1. CH3CH(CH3)NCH2/NiAl(100) (Al-terminated): detailed balance with unit sticking on RPBE//rev-vdW-DF2 (remark: the same calculation in rev-vdW-DF2 missed its lab check on binding energies) log10 of the rate constant for desorption in s⁻¹ at 200 °C 1.1, log10 of the rate constant for desorption in s⁻¹ at 300 °C 4.0, log10 of the rate constant for desorption in s⁻¹ at 400 °C 6.1
2. adsorbed SiCl3F on Si/Ti-terminated Ti5Si3(0001): detailed balance with unit sticking on optB88-vdW//rev-vdW-DF2 (remark: the same calculation in rev-vdW-DF2 missed its lab check on binding energies; the program warned about an electronic state) log10 of the rate constant for desorption in s⁻¹ at 200 °C -8.0, log10 of the rate constant for desorption in s⁻¹ at 300 °C -3.7, log10 of the rate constant for desorption in s⁻¹ at 400 °C -0.8
3. Al(dmap)(CH3)2 adsorbed on Al/Cu-terminated θ-CuAl2(101), dmap: 1-dimethylamino-2-propoxide: detailed balance with unit sticking on optB88-vdW//rev-vdW-DF2 (remark: the same calculation in rev-vdW-DF2 missed its lab check on binding energies) log10 of the rate constant for desorption in s⁻¹ at 200 °C 1.8, log10 of the rate constant for desorption in s⁻¹ at 300 °C 4.6, log10 of the rate constant for desorption in s⁻¹ at 400 °C 6.5
4. TiF3 on a C54 TiSi2(131) surface terminated by both Si and Ti atoms (indexed with a < b < c): detailed balance with unit sticking on RPBE//rev-vdW-DF2 (remark: the same calculation in rev-vdW-DF2 missed its lab check on binding energies) log10 of the rate constant for desorption in s⁻¹ at 200 °C -13.8, log10 of the rate constant for desorption in s⁻¹ at 300 °C -8.3, log10 of the rate constant for desorption in s⁻¹ at 400 °C -4.5
5. Al(CH3CH(CH2)CH3)2Cp adsorbed on Al/Ru-terminated RuAl(110): detailed balance with unit sticking on rev-vdW-DF2 (remark: this method missed its lab check on binding energies; an adsorbate's ring lies on the surface, and has nearly left its metal) log10 of the rate constant for desorption in s⁻¹ at 200 °C -16.1, log10 of the rate constant for desorption in s⁻¹ at 300 °C -9.5, log10 of the rate constant for desorption in s⁻¹ at 400 °C -4.9
6. Al(CH3)2Cp adsorbed on Al/Cu-terminated η2-CuAl(001) (axes b < c < a): detailed balance with unit sticking on rev-vdW-DF2 (remark: this method missed its lab check on binding energies) log10 of the rate constant for desorption in s⁻¹ at 200 °C 2.6, log10 of the rate constant for desorption in s⁻¹ at 300 °C 5.4, log10 of the rate constant for desorption in s⁻¹ at 400 °C 7.3
7. [CH3][N]1[SiH]2[N]([CH3])[C]12[CH3] adsorbed on Ni(111): detailed balance with unit sticking on RPBE//rev-vdW-DF2 (remark: the same calculation in rev-vdW-DF2 missed its lab check on binding energies; some starts fell apart, so it may be short-lived) log10 of the rate constant for desorption in s⁻¹ at 200 °C -7.5, log10 of the rate constant for desorption in s⁻¹ at 300 °C -3.1, log10 of the rate constant for desorption in s⁻¹ at 400 °C 0.0
8. AlF2I/Ni2Al3(10-11) (Al-terminated): detailed balance with unit sticking on rev-vdW-DF2 (remark: this method missed its lab check on binding energies) log10 of the rate constant for desorption in s⁻¹ at 200 °C -10.9, log10 of the rate constant for desorption in s⁻¹ at 300 °C -6.1, log10 of the rate constant for desorption in s⁻¹ at 400 °C -2.7